formula	case	theory	remark	activation barrier relative to the adsorbed reactants [eV]
hydroxylated α-quartz SiO2(0001) (9.7 geminal silanols/nm²)	etch step (*O)SiCl3 + HCl(g) + H2O(g) → *OH + H2O(g) + SiCl4(g) (HCl breaking the last Si-O back bond, with H2O as the proton's relay; once the site has reacted with 1 HCl), 1.44 nm² cell	HSE06-D3(BJ)//r2SCAN+rVV10	r2SCAN+rVV10 missed its lab check on barriers; a higher saddle may lie on the way; a proton is already shared or passed in the adsorbed state	1.49